Simulation summary

HSE06 ΔSCF on r2SCAN geometries run on amorphous In-Zn oxide (In:Zn = 2:1), Zn atom (neighbours O at 1.88, 1.91 and 2.01 Å; H at 1.93 Å; nearest metal In at 3.14 Å; 1.93 Å from the defect) at an O vacancy holding one H (charge +1; as H on metal; the missing O was bonded to 3 In and 1 Zn; nearest metals Zn at 2.0 Å, In at 2.1 Å, In at 2.2 Å, In at 2.8 Å and In at 3.5 Å) (remark: not checked against measurements; a learned potential made the glass; without the cell's charged background, about 0.2 eV higher per unit of positive charge) finished: ΔEB(Zn 2p) with respect to the pristine-film Zn average = 0.38 eV
r2SCAN ΔSCF run on amorphous In-Ga-Zn oxide (In:Ga:Zn = 2:1:3), Zn atom (neighbours O at 1.81, 1.86 and 2.01 Å; nearest metal In at 2.82 Å; 2.73 Å from the defect) at an O vacancy (charge +2; the missing O was bonded to 1 Ga and 2 Zn; nearest metals Zn at 2.0 Å, Ga at 2.4 Å, Zn at 2.7 Å, Zn at 2.8 Å and Ga at 3.3 Å) (remark: not checked against measurements; a learned potential made the glass; includes a lasting rearrangement of the glass; without the cell's charged background, about 0.2 eV higher per unit of positive charge) finished: ΔEB(Zn 2p) with respect to the pristine-film Zn average = 0.49 eV
r2SCAN ΔSCF on HSE06 geometries run on simulation model 2 of a non-crystalline SiO2 layer over non-crystalline InGaZnO4, Zn atom (bonded to 3 O at 1.93 to 2.09 Å and 1 N at 1.95 Å; bonded to the added N; 1.4 Å into the amorphous InGaZnO4 from the interface) at an O vacancy with added N (charge -1; 2.2 Å into the amorphous InGaZnO4 from the interface) in a stack (remark: atoms' shifts narrowly missed their lab check; one small model of the interface; includes a wider rearrangement of the stack) finished: ΔEB(Zn 2p) relative to the same atom in the defect-free system = -0.56 eV
HSE06 ΔSCF run on bilayer of a-HfO2 on top of a-InGaZn4O7, Zn atom (bonded to 4 O at 1.93 to 2.03 Å; 2.7 Å from the defect's centre; 0.3 Å into the amorphous HfO2 from the interface) at an O vacancy (charge +2; 2.0 Å into the amorphous InGaZn4O7 from the interface) in a stack (remark: atoms' shifts narrowly missed their lab check; one small model of the interface; includes a wider rearrangement of the stack; atoms move off their sites) finished: ΔEB(Zn 2p) relative to the same atom in the defect-free system = 0.42 eV
r2SCAN ΔSCF run on amorphous oxide with a metal composition of In:Ga:Zn = 1:3:2, nearest metal to an H on metal at an O vacancy holding one H (charge -1; with two electrons trapped on metals) (remark: not checked against measurements; a learned potential made the glass; without the cell's charged background, about 0.2 eV higher per unit of positive charge; some sites may ionize in a larger cell; some sites aren't minima in HSE06; some sites include a lasting rearrangement of the glass; most sites are probably less stable than at charge +1) finished: Zn 2p XPS binding-energy shift from the element's average in the defect-free film (mean over 9 Zn-occupied sites) = -0.01 eV, minimum Zn 2p core-level binding-energy shift over 9 Zn sites (relative to the Zn mean in the defect-free film) = -0.33 eV, Zn 2p core-level binding energy shift relative to the Zn average in the defect-free film (maximum over 9 sites where the atom is Zn) = 0.44 eV
LAK ΔSCF on r2SCAN geometries run on amorphous In-Ga-Zn oxide (In:Ga:Zn = 5:1:6), Zn atom (with a share of the trapped electrons; neighbours O at 1.87, 2.04 and 2.10 Å; nearest metal In at 2.52 Å; 3.88 Å from the defect) at interstitial H (charge -1; as a hydroxyl; nearest metals Zn at 2.3 Å, Zn at 2.6 Å, In at 2.7 Å, In at 2.9 Å and In at 2.9 Å) (remark: not checked against measurements; a learned potential made the glass; it may ionize in a larger cell; metals trap two of the electrons, and in HSE06 such forms are almost never as stable as charge +1; includes a lasting rearrangement of the glass; without the cell's charged background, about 0.2 eV higher per unit of positive charge) finished: ΔEB(Zn 2p) with respect to the pristine-film Zn average = -0.11 eV